Simulation summary

harmonic transition-state theory on r2SCAN+rVV10//rev-vdW-DF2 gives the surface step cyclo[CH(SiH)CHCHCHCH]* → (Cp)* + SiH* on the Ru/Si-terminated CsCl-type RuSi(110) surface (remark: the same calculation in rev-vdW-DF2 missed its lab check on barriers; the saddle has no imaginary mode on a rigid slab) a log10 of the forward rate constant in s⁻¹ (200 °C) of 5.3, a log10 of the forward rate constant in s⁻¹ (300 °C) of 6.7, a log10 of the forward rate constant in s⁻¹ (400 °C) of 7.6 and a log10 of the backward rate constant in s⁻¹ (300 °C, per site at unit coverages) of 10.7. CCSD(T)//ωB97X-D3(BJ) gives the gas-phase dissociative electron attachment e⁻ + GaH(OMe)2 → Ga(OMe)2 + H⁻ (remark: not checked against measurements) a thermochemical threshold energy at 0 K of 2.74 eV. harmonic transition-state theory on rev-vdW-DF2 gives cyclo[C(CH₂CH₃)(O)CCCHCH](ads) → CH₃CH₂C(C)(O)CHCHC(ads) on Rh(211) (remark: this method missed its lab check on barriers) a log10 of the forward rate constant in s⁻¹ (200 °C) of 8.0, a log10 of the forward rate constant in s⁻¹ (300 °C) of 8.9, a log10 of the forward rate constant in s⁻¹ (400 °C) of 9.6 and a log10 of the backward rate constant in s⁻¹ (300 °C) of 3.5. HSE06 (relaxed in HSE06) gives the N dopant at the O site of amorphous In-Zn-O with cation ratio In:Zn = 2:1 (first shell of the O site before the defect is introduced: Zn at 1.98 Å, In at 2.12, 2.12 and 2.59 Å) (remark: a learned potential made the glass; not checked against measurements, and a related check on crystals missed; one site in one model) a reaction energy of filling the O vacancy (negative if favourable) (from ½N2, charge 0 when empty and -1 when filled, Fermi level at the conduction band minimum) of -0.01 eV and a reaction energy of filling the O vacancy (negative if favourable) (from ½N2, charge +2 when empty and -1 when filled, Fermi level at the conduction band minimum) of 1.51 eV. HSE06 predicts that a-Al₂O₃/a-In₃GaZn₂O₈ interface with a nearby oxygen vacancy (layer: amorphous In₃GaZn₂O₈, distance from interface 2: 5.2 Å, bonded atoms: 2 In + 2 Zn) (remark: one site in one model; one charge is only metastable; the glass itself may hold the carrier; a lower structure may be missing; this method missed its lab check; includes rebonding) has a mass-weighted displacement ΔQ between the charge states (+2/0) of 17.7 amu^½ Å. r2SCAN ΔSCF on r2SCAN+rVV10 geometries gives a Si atom (in C2H6Si; bonded to 2 C, and to 2 O of the surface) of the adsorbed product of the step O-H* + O-SiMe2(NMe2)* → (O)2SiMe2* + HNMe2 (earlier: SiMe2(NMe2)2 binds at O-H and loses NMe2 as HNMe2) on amorphous SiO₂ surface with OH at an areal density of 4.1 nm⁻² (surface coverage 0.69 nm⁻²) (remark: its lab check passed, but had no case like this; one small patch, and a learned potential made the glass; the surface is metastable, as it has a lower form; the product may have lower forms) a core-level Si 2p3/2 binding energy (from the vacuum level of the adsorbate-free surface, calibrated to one measured line) of 107.66 eV, a core-level Si 2p3/2 binding-energy shift (relative to the substrate's own line) of -1.20 eV, an initial-state part of the Si 2p3/2 shift (relative to the substrate's own line) of -1.17 eV and a final-state (screening) part of the Si 2p3/2 shift (relative to the substrate's own line) of -0.03 eV. ωB97M-V//PBE0-D3(BJ) gives the gas-phase reaction [Pb(OEt)2]2 → 2 Pb(OEt)2 (remark: not checked against measurements) a dissociation enthalpy at 298 K of 179.8 kJ/mol, a Gibbs energy of reaction at 298 K and 1 bar of 120 kJ/mol, a Gibbs energy of reaction at 500 K and 1 bar of 79 kJ/mol and a Gibbs energy of reaction at 700 K and 1 bar of 38 kJ/mol. PBE0-D3(BJ)/SMD//B3LYP-D4 gives the aqueous cleavage of the Si-O bond of SiF2-O in the ring SiF2O(SiH2O)2 (a cluster model of strained SiO2) by water (helped by H3PO4) (with 3 extra explicit water molecules and 1 M etchant, via an associative route) (remark: this method missed its lab check) a Gibbs energy barrier at 25 °C (largest rise from the reactants or any minimum reached first) of 52.9 kJ/mol and a log10 of the Eyring rate per bond in s⁻¹ (25 °C, 1 mol/L of etchant) of 3.5. r²SCAN predicts that a Zn atom (bonded to 5 O; 3.44 Å from the defect) at interstitial H (charge +1; as a hydroxyl; nearest metals Zn at 2.3 Å, Ga at 2.4 Å, Zn at 2.4 Å, In at 2.6 Å and Zn at 2.7 Å) in a-InGaZnO₄ (cooling rate 3 K/ps) (remark: not checked against measurements; a learned potential made the glass; without the cell's charged background, about 0.2 eV higher per unit of positive charge; with the core hole its sign may differ) has an initial-state Zn 1s binding-energy shift (relative to its element's mean in the defect-free film) of -0.22 eV and an initial-state Zn 1s binding-energy shift (relative to the same atom without the defect) of -0.04 eV. rev-vdW-DF2 gives CH₃CHCH₂* dissociation to CH₂CHCH₂* + H* at the (321) surface of molybdenum a C-H distance in the transition state (breaking bond) of 1.48 Å, a magnitude of the transition state's imaginary frequency (rigid slab) of 831 cm-1, a net Bader charge on the adsorbate in the transition state of -0.67 e and a zero-point correction to the forward barrier of -0.10 eV. r²SCAN predicts that As on the In site (As_In) in zinc-blende indium monophosphide (charge state 0) (remark: such values missed their lab check, which had only other elements; one k-point can split like atoms by about 0.3 eV) has an initial-state P 2p binding-energy shift from the perfect crystal (mean over 3 atoms 2.5 Å from the defect's centre, the lower in value of 2 sorts there) of 0.17 eV, an initial-state P 2p binding-energy shift from the perfect crystal (one atom 2.5 Å from the defect's centre, the higher in value of 2 sorts there) of 0.28 eV, an initial-state In 3d binding-energy shift from the perfect crystal (one atom 4.1 Å from the defect's centre) of 0.04 eV, an initial-state In 3d binding-energy shift from the perfect crystal (mean over 7 atoms 4.2 Å from the defect's centre, the lower in value of 2 sorts there) of 0.01 eV and an initial-state In 3d binding-energy shift from the perfect crystal (mean over 3 atoms 4.2 Å from the defect's centre, the higher in value of 2 sorts there) of 0.06 eV. HSE06-D3(BJ)//r2SCAN+rVV10 gives the reaction O-H* + Ru(acac)2(CO)2 → O-Ru(acac)(CO)2* + Hacac (Ru(acac)2(CO)2 = bis(acetylacetonato)dicarbonylruthenium) on β-Si3N4(0001) with 6.0 OH and 6.0 NH per nm² (1.50 nm² cell) (remark: r2SCAN+rVV10 missed its lab check on barriers; the saddle may be that of another motion; the slab has a lower form) an activation barrier (from the adsorbed state) of 1.07 eV and a transition-state energy (relative to the separated reactants) of 0.13 eV. scalar-relativistic r2SCAN gives an isolated pair of neutral C and Na atoms (lowest electronic state found, classical scattering by the repulsive part of the potential, Na striking C at rest, by laboratory energy) (remark: not checked against measurements) a nuclear stopping cross section (at 291 eV) of 200 eV Å², a nuclear stopping cross section (at 874 eV) of 305 eV Å², a nuclear stopping cross section (at 2914 eV) of 412 eV Å² and a nuclear stopping cross section (at 8742 eV) of 416 eV Å². r2SCAN+rVV10 gives defect-pyrochlore-structured BaTiO₃ (under stress-free conditions) (remark: not checked against measurements; the defect-pyrochlore cell is probably only metastable; the defect-pyrochlore cell's phonons weren't tested) an energy relative to the perovskite phase of 1857.4 meV per formula unit. r2SCAN+rVV10//rev-vdW-DF2 gives the reaction Ti(CH3CH(CH3)O)2(NH3)* → Ti(CH3CH(CH3)OH)(CH3CH(CH3)O)(NH2)* on N/Ti-terminated TiN(100) (remark: the same calculation in rev-vdW-DF2 missed its lab check) an activation barrier from the adsorbed reactant of 1.04 eV. LC-ωPBE-D3(BJ)/SMD//B3LYP-D4 gives Si-Si oxidation in SiH₂(OH)-Si(GeH₃)₃ (SiGe model cluster) by H₂O₂(aq) (microsolvated by 3 additional H2O, c(etchant) = 1 mol/L, oxidation in multiple steps) (remark: this method missed its lab check; the change with temperature is unreliable) a log10 of the Eyring rate per bond in s⁻¹ (80 °C, 1 mol/L of etchant) of -6.7. r2SCAN + Boltzmann transport with a constant mean free path gives YAgSi (P-62m) (r2SCAN structure) (remark: this method missed its lab check; the bands' parts of the mean Hall coefficient nearly cancel, so unequal scattering could change even its sign; so anisotropic that a polycrystal's value can lie far from the mean) an ordinary weak-field Hall coefficient at 295 K (negative if electron-like) (field along a) of -51.3 ×10⁻¹⁰ m³/C, an ordinary weak-field Hall coefficient at 295 K (negative if electron-like) (field along c) of 83.6 ×10⁻¹⁰ m³/C and an ordinary weak-field Hall coefficient at 295 K (negative if electron-like) (averaged over directions) of -6.33 ×10⁻¹⁰ m³/C. harmonic transition-state theory on r2SCAN+rVV10//rev-vdW-DF2 predicts that *MoCl₃ → *MoCl₂ + *Cl on t-MoSi₂(112) (tetragonal phase, Si-terminated) (remark: the same calculation in rev-vdW-DF2 missed its lab check on barriers) has a log10 of the forward rate constant in s⁻¹ (200 °C) of 9.8, a log10 of the forward rate constant in s⁻¹ (300 °C) of 10.3, a log10 of the forward rate constant in s⁻¹ (400 °C) of 10.6 and a log10 of the backward rate constant in s⁻¹ (300 °C, per site at unit coverages) of 5.3. r2SCAN+rVV10 gives cubic TaN(100), bare before modification, with each of 5.2 N per nm² replaced by 3 Cl (in-plane supercell area: 0.77 nm2) (remark: a rebuilt layer, which a real surface needn't reach; r2SCAN+rVV10's magnetism here may be an artefact; the slab may be too thin; the starting surface has a lower form) a number of broken back bonds in the cell of 12. r2SCAN-D4/SMD//B3LYP-D4 with no outer waters gives the aqueous conversion of [Ga(C2H7NO)(C2H8NO)(OH)(H2O)2]³⁺ (octahedral, singlet, ligand bound by 2 alcohol OH and 1 amine N, protonated at amine N and coordinated alcohol O ×2) to [Ga(C2H8NO)2(OH)2(H2O)2]³⁺ (octahedral, singlet, ligand bound by 2 alcohol OH, protonated at amine N ×2 and coordinated alcohol O ×2) (balanced by liquid water; ligand, in any protonation state: ethanolamine) (remark: not checked against measurements) a standard Gibbs energy change at 25 °C of 18.9 kJ/mol. r2SCAN+rVV10//rev-vdW-DF2 predicts that splitting of chemisorbed or physisorbed CH₂OH into CH₂* + OH* on aluminum-terminated θ-CuAl₂(001) (remark: not checked against measurements) has a reaction energy (each species adsorbed separately) of -2.43 eV. harmonic transition-state theory on r2SCAN+rVV10//rev-vdW-DF2 predicts that the reaction CH2CCH2* → CH2CCH* + H* on Al-terminated RuAl(100) (remark: the same calculation in rev-vdW-DF2 missed its lab check on barriers) has a log10 of the forward rate constant in s⁻¹ (200 °C) of -1.3, a log10 of the forward rate constant in s⁻¹ (300 °C) of 1.2, a log10 of the forward rate constant in s⁻¹ (400 °C) of 3.0, a log10 of the backward rate constant in s⁻¹ (300 °C, per site at unit coverages) of 3.4 and a log10 of the reaction probability per collision from the gas (300 °C) of -1.6. rev-vdW-DF2 predicts that Hf2P (Pnnm) (remark: not checked against measurements) has a harmonic enthalpy of formation at 298 K (from solid Hf and black phosphorus) of -1.021 eV/atom. PBE0-D3(BJ)/SMD//B3LYP-D4 predicts that the reaction of HF with GeH₃(OH) in water to give H₂O and GeH₃F (non-ionized species at 1 mol·L⁻¹ in pure water, solvent not modeled explicitly) (remark: checked against only a few measurements; the continuum hydrates HF too weakly) has a Gibbs energy of reaction at 25 °C of -29.4 kJ/mol.